Calculated properties

According to rev-vdW-DF2, the band of the C-H stretch of CH3 bonded to N (the 2nd highest in wavenumber of 3 such; 3 modes per cell) at the reacting site after the step N-H* + SiMe2(NMe2)2 → N-SiMe(NMe2)2* + CH4 on β-phase Si₃N₄ (0001) surface with areal densities of 6.0 NH₂/nm² and 6.0 NH/nm² (A_cell = 1.5 nm²) (remark: not checked against measurements; the product may have lower forms) has an infrared intensity (per cell, field normal to the surface) of 22 km/mol.
According to r2SCAN+rVV10, the band of the Si-N stretch of N bonded to two C and Si (mixed with the motion of the slab's own bonds; one mode per cell) at the reacting site after the step Si-H* + Hf(NEtMe)4 → Si-NEtMe* + HfH(NEtMe)3 on H-saturated Si(100)-2×1 (two H per dimer, one on each Si) (A_cell = 1.2 nm²) (remark: not checked against measurements; this method's intensities are noisy on Si and Ge, and weak ones by twofold or more; the product may have lower forms) has an infrared intensity (per cell, field normal to the surface) of 5.9 km/mol.
According to PBEsol, the band of the bend of OH bonded to Si (2 modes per cell) at the reacting site after the step O-H* + Si(nPr)Cl3 → O-Si(nPr)Cl2* + HCl on α-cristobalite SiO2(101) with 4.9 single silanols per nm² (1.6 nm² cell) (remark: not checked against measurements; the product may have lower forms; less sure, as it couples to atoms that were held) has an infrared intensity (per cell, field normal to the surface) of 60 km/mol.
At the rev-vdW-DF2 level, the band of the Al-N stretch of NH2 bonded to Al (mixed with the motion of the slab's own bonds; one mode per cell) at the reacting site after the step N-H* + Hf(NEtMe)4 → N-Hf(NEtMe)3* + HNEtMe on AlN(10-10) fully covered with Al–NH₂ and N–H groups (one adsorbate per top-layer Al or N) (A_cell = 0.9 nm²) (remark: not checked against measurements; the product may have lower forms) shows an infrared intensity (per cell, field normal to the surface) of 10 km/mol.
At the PBEsol level, the band of the bend of SiH bonded to two Ge and Si (2 modes per cell) at the reacting site after the step SiH2Cl2(g) → SiHCl2* + H* (at the two atoms of one dimer (bare Si and bare Si)) on clean Si0.5Ge0.5(001)-2×1 (A_cell = 2.5 nm²) (remark: not checked against measurements; the product may have lower forms; rough, from few k-points) shows an infrared intensity (per cell, summed over both in-plane directions) of 720 km/mol.
At the PBEsol level, the band of the Cu-S stretch of S bonded to C and two Cu (mixed with the skeletal bend at S bonded to C and two Cu; skeletal bend at CH2 bonded to C and S; one mode per cell) at the reacting site after the step EtSH → SEt* + H* (EtSH dissociates at a bond to H) on clean Cu(111) (A_cell = 0.9 nm²) (remark: not checked against measurements; the product may have lower forms) shows an infrared intensity (per cell, field normal to the surface) of 1.2 km/mol.
At the r2SCAN+rVV10 level, the band of the Ge-H stretch of GeH bonded to three Ge (2 modes per cell) at the reacting site after the step GeH4(g) → GeH3* + H* (at two bonded surface atoms (bare Ge and bare Ge)) on H-terminated Ge(110) (apart from the reaction site) (A_cell = 1.4 nm²) (remark: not checked against measurements; this method's intensities are noisy on Si and Ge, and weak ones by twofold or more; the product may have lower forms) shows an infrared intensity (per cell, field normal to the surface) of 22 km/mol.
According to PBEsol, the band of the rock of NH3 bonded to Ga (mixed with the rock of NH2 bonded to Ga; wag of NH2 bonded to Ga; the lower in wavenumber of 2 such; 5 modes per cell) on GaN(0001) surface with 75% of the surface Ga sites terminated by NH₂ and 25% by NH₃ (A_cell = 1.0 nm²) (remark: not checked against measurements; the slab has an unscreened polarization field; rough, from few k-points) has an infrared intensity (per cell, summed over both in-plane directions) of 1100 km/mol.
At the r2SCAN+rVV10 level, the band of the Al-O stretch of OH bonded to two Al and Hf (mixed with the skeletal bend at Al bonded to six O; motion of the slab's own bonds; one mode per cell) at the reacting site after the step O-H* + HfI4 → O-HfI3* + HI on hydroxylated α-Al₂O₃(0001) (15.3 bridging OH/nm²) (A_cell = 1.4 nm²) (remark: not checked against measurements; the product may have lower forms; less sure, as it couples to atoms that were held) shows an infrared intensity (per cell, field normal to the surface) of 35 km/mol.
At the PBEsol level, the band of the antisymmetric C-H stretch of CH3 bonded to Si (6 modes per cell) at the reacting site after the step SiMe3(NMe2) → SiMe3* + NMe2* on (-111)-oriented monoclinic HfO₂ with a bare surface (A_cell = 1.3 nm²) (remark: not checked against measurements; the product may have lower forms; rough, from few k-points) shows an infrared intensity (per cell, summed over both in-plane directions) of 41 km/mol.
At the PBEsol level, the band of the bend of SiH bonded to three C (mixed with the motion of the slab's own bonds; skeletal bend at C bonded to four Si; the 2nd highest in wavenumber of 3 such; 8 modes per cell) at the reacting site after the step SiH4(g) → SiH3* + H* (at two bonded surface atoms (bare Si and bare C)) on otherwise H-covered 4H-SiC(11-20) (1.1 nm² cell) (remark: not checked against measurements; the product may have lower forms; less sure, as it couples to atoms that were held) shows an infrared intensity (per cell, field normal to the surface) of 17 km/mol.
At the PBEsol level, the band of the skeletal bend at La bonded to five F and three O (mixed with the antisymmetric La-O stretch of O bonded to three La; the higher in wavenumber of 2 such; one mode per cell) on fluorinated hexagonal La2O3(0001), with 15.0 F per nm² (1.2 nm² cell) (remark: not checked against measurements; one of several forms of this termination; rough, from few k-points) shows an infrared intensity (per cell, summed over both in-plane directions) of 55 km/mol.